Calculated properties

According to r²SCAN, RaLa2Mn2O7 (I4/mmm, #139) has a mean spins with what they induce (Mn) of 3.99 μB.
At the r2SCAN+rVV10 level, Fr2TlScBr6 (Fm-3m, #225) shows an electrons per atom (filled shells, Tl 6s) of 1.9, a band centre from the valence band top (filled shells, Tl 6s) of -3.20 eV, an electrons per atom (filled shells, Tl 6p) of 0.9, an electrons per atom (filled shells, Sc 3d) of 1.6, an electrons per atom (filled shells, Br 4p) of 5.5 and a band centre from the valence band top (filled shells, Br 4p) of -1.68 eV.
At the r2SCAN + spin-orbit coupling level, MgSnVF6 (P-31c, #163) shows an orbital moments (spins along c, V) of -0.028 μB and an orbital moments (spins along [1 −1 0], V) of -0.027 μB.
At the r²SCAN level, Nb12MoO33 (P1, #1) shows a nearest neighbours (Mo–O) of 1.76 Å and a nearest neighbours (Nb–O) of 1.78 Å.
According to r²SCAN, Ac2Zr2O7 (Fd-3m, #227) has a mean electron effective mass of 0.73 m_e.
According to r2SCAN+U shifted to the HSE06 gap, K4U3TiO12 (I4/mmm, #139) has an onset of direct absorption at 1 per μm of 4.14 eV, a theoretical onset above band gap of 1.36 eV, an onset of direct absorption at 10 per μm of 4.35 eV, a direct absorption at 589 nm of 0.00 per μm and an efficiency of an ideal solar cell 0.5 μm thick by direct absorption of 0.2 %.
At the r2SCAN + spin-orbit coupling level, Ba4PdTi2O10 (Cmce) shows a valence spin splitting of 0.00 meV, a valence spin splitting coefficient α of 0.00 eV Å, a conduction spin splitting of 0.00 meV and a conduction spin splitting coefficient α of 0.00 eV Å.
According to r²SCAN, Sr2Mg4SnGe3 (P-4m2, #115) has a nearest neighbours (Mg–Ge) of 2.59 Å, a nearest neighbours (Mg–Sn) of 2.83 Å and a nearest neighbours (Sr–Mg) of 3.50 Å.